r²SCAN+rVV10 gives TiNbVN3 [Imm2] (remark: doubtful) a volume of 9.8 Å³ per atom.

GGA-PBE predicts that NiAuSn8 [C222] (remark: doubtful: it includes the strain energy of another functional's geometry) has a formation energy of -0.07 eV per atom.